{"compound": "bare W(110)", "system": "MoOCl4 adsorbed on a full inhibitor layer of acetic acid (bound by AcOH → C2H3O2* + ½ H2; 7.4 per nm²), 1.48 nm² cell, gas at 10 Pa", "method": "transition-state theory on rev-vdW-DF2//r2SCAN+rVV10", "remark": "not checked against measurements; each molecule is taken to wait as the bound ion; the adsorbed precursor is ionized, so this holds only at about one per cell; with estimated vibrations", "log10 θ_mol,eq (fractional, non-reactive) at 400 °C": -0.2}